DFT results

Q: What does r²SCAN give for La$_{3}$Mg$_{4}$Ga$_{4}$ (space group Immm)?
A: The bulk resistivity times mean free path along the axis where the product is largest is 76.8 ×10⁻¹⁶ Ω m².

Q: What does r²SCAN give for Ca$_{8}$PdAu$_{2}$ (space group C2/m)?
A: The bulk resistivity times mean free path along the axis where the product is largest is 23.1 ×10⁻¹⁶ Ω m².

Task: estimate the r²SCAN result for Y$_{5}$IrAg$_{4}$ (space group P4/mmm).
Answer: bulk resistivity times mean free path along the axis where the product is largest 16.5 ×10⁻¹⁶ Ω m²

Task: estimate the r²SCAN result for Y$_{2}$Ru$_{5}$SiB$_{2}$ (space group P4/mbm).
Answer: bulk resistivity times mean free path along the axis where the product is largest 17.9 ×10⁻¹⁶ Ω m²

Task: estimate the r²SCAN result for Tb$_{2}$PtAl$_{6}$Si$_{4}$ (space group R$\bar{3}$m).
Answer: bulk resistivity times mean free path along the axis where the product is largest 87.4 ×10⁻¹⁶ Ω m²

Task: estimate the r²SCAN result for Ca$_{2}$MgIr$_{4}$Ge$_{3}$ (space group P$\bar{4}$m2).
Answer: bulk resistivity times mean free path along the axis where the product is largest 22.8 ×10⁻¹⁶ Ω m²

Q: What does r²SCAN give for ZrP$_{5}$ (space group P2$_{1}$/m)?
A: The bulk resistivity times mean free path along the axis where the product is largest is 81.1 ×10⁻¹⁶ Ω m².

Q: What does r²SCAN give for FePt$_{5}$Ag$_{2}$ (space group I4/mmm)?
A: The bulk resistivity times mean free path along the axis where the product is largest is 20.0 ×10⁻¹⁶ Ω m² and the transport spin polarisation is 39 %.

Q: What does r²SCAN give for FePd$_{4}$Au$_{3}$ (space group P4/mmm)?
A: The bulk resistivity times mean free path along the axis where the product is largest is 17.0 ×10⁻¹⁶ Ω m² and the transport spin polarisation is 31 %.

Task: estimate the r²SCAN result for Hf$_{2}$ZrV$_{9}$ (space group R$\bar{3}$m).
Answer: bulk resistivity times mean free path along the axis where the product is largest 29.8 ×10⁻¹⁶ Ω m² and transport spin polarisation -3 %

Task: estimate the r²SCAN result for Zr$_{3}$InN (space group C2/m).
Answer: bulk resistivity times mean free path along the axis where the product is largest 78.9 ×10⁻¹⁶ Ω m²

Q: What does r²SCAN give for TaPd$_{6}$Ag$_{3}$ (space group P2$_{1}$/m)?
A: The bulk resistivity times mean free path along the axis where the product is largest is 30.5 ×10⁻¹⁶ Ω m².